Simulation summary

We ran HISS on missing O atom near the interface of a GeO2 film on Ge(111) (4.7 Å into the amorphous GeO2 from interface 1, at a site bonded to 2 Ge) (remark: one site in one model; one charge is only metastable; the same calculation in HSE06 missed its lab check) and found that its transition level above valence band of Ge (+2/+1) is -0.14 eV, its transition level above valence band of Ge (+2/0) is -0.85 eV and its transition level above valence band of Ge (+1/0) is -1.57 eV.
We ran hybrid DFT (HSE06) on a Ge vacancy near the interface of HfO2 on Ge(001) (3.2 Å into the Ge from interface 1, the upper (001) face of Ge against HfO2, at a site bonded to 4 Ge) (remark: one site in one model; one charge is only metastable; includes a wider rearrangement of the stack; not converged with the cell's size; this method missed its lab check) and found that its transition level above valence band of Ge (-1/-2) is 0.76 eV, its transition level below conduction band of Ge (-1/-2) is -0.10 eV, its transition level above valence band of amorphous HfO2 (-1/-2) is 2.61 eV and its transition level below conduction band of amorphous HfO2 (-1/-2) is 2.94 eV.